LiMn2CuP2 in P4222 by DFT-r2SCAN → computed band gap 0.65 eV
Cs2KSb in F-43m by r2SCAN+rVV10 → density 4.10 g/cm³, energy above competing phases 9 meV/atom, cohesive energy 1.89 eV/atom
ilmenite-type NiMnO3 by PBE+U → largest atomic moment 2.70 μB, magnetisation 0.23 T, lead of parallel spins over the best other order -27 meV per magnetic atom; vs observed: ordered moment = 2.2 μB (for Mn, neutron diffraction), saturation magnetisation = 0.126 T (ilmenite, 298 K)
Pd2GaBr7 in C2/m by r2SCAN+rVV10 → net magnetic moment 0.00 μB/atom
ZrSi2 in Pnma by DFT-PBE → density 4.79 g/cm³, energy above competing phases 59 meV/atom, cohesive energy 5.71 eV/atom, states at Fermi level 0.14 per eV per atom; vs observed: ZrSi2 (Cmcm): density = 4.71 g/cm³
Te3I2 in C2/m by r2SCAN+D4 → net magnetic moment 0.00 μB/atom
Lu5Ir3 in P63/mcm by DFT-r2SCAN → density 13.97 g/cm³, energy above competing phases 39 meV/atom, cohesive energy 6.27 eV/atom, states at Fermi level 0.45 per eV per atom
NbReNi2B2 in Pmc21 by DFT-PBE → volume 10.6 Å³/atom